{"compound": "trigonal gallium aluminum nitride GaAlN2", "space_group": "P3m1", "method": "DFT (PBEsol)", "theoretical density [g/cm3]": 4.741, "mean nearest-neighbor separation [Å]": 1.909, "lattice parameter a [Å]": 3.146, "unit-cell edge length c [Å]": 5.096, "mean distance between the nitrogen site and the 4 closest atoms [Å]": 1.922}